DFT results

Task: estimate the r2SCAN result for an In atom (bonded to 5 O; 2.07 Å from the defect) at an O vacancy (charge +2; the missing O was bonded to 2 In, 1 Ga and 1 Zn; nearest metals In at 2.1 Å, Ga at 2.2 Å, In at 2.3 Å, Zn at 2.6 Å and In at 3.2 Å) in amorphous In-Ga-Zn-O (In:Ga:Zn = 2:3:1) (remark: not checked against measurements; a learned potential made the glass; without the cell's charged background, about 0.2 eV higher per unit of positive charge; with the core hole its sign may differ).
Answer: initial-state In 1s core-level shift (CLS) from the mean In binding energy in the defect-free film 0.55 eV and initial-state In 1s core-level binding energy shift relative to the same atom in the defect-free structure 0.40 eV